Calculated properties

Crystal	System	Functional	Remark	Result
gaseous ZrCl4(NCMe)⁺	doublet, cation of: (acetonitrile)tetrachlorozirconium	ωB97X-D3(BJ)	-	maximum Hirshfeld spin population ρ_s(Cl) 0.50; Hirshfeld spin population on the acetonitrile ligand 0.00
amorphous Al2O3 with 7.2 OH/nm²	reaction O-H* + MoO2Cl2 → O-MoO2Cl* + HCl at a full inhibitor layer of 1,3-diisopropylimidazol-2-ylidene (bound by IiPr → IiPr*; 0.9 per nm²), 1.11 nm² cell, gas at 10 Pa	transition-state theory on optB88-vdW//r2SCAN+rVV10	not checked against measurements; one patch of a glass that a learned potential made; the slab has a lower form; with estimated vibrations	log10 of the net rate per site in s⁻¹ at 250 °C, ignoring competing reactions 4.2; log10 of the net rate per site in s⁻¹ at 400 °C, ignoring competing reactions 4.2; log10 of the net rate per site in s⁻¹ at 550 °C, ignoring competing reactions 4.1